Calculated properties

HSE run on (001)-oriented Ge₆TaZr₂ surface (space group C222, no. 21), d_slab = 20.8 Å finished: WF = 3.68 eV
HSE run on Sc2Ni3Si (space group P63/mmc), (10-10) surface, 12.8 Å film finished: D(E) averaged from about 0.2 eV below to about 0.2 eV above E_F = 0.468 states/eV per atom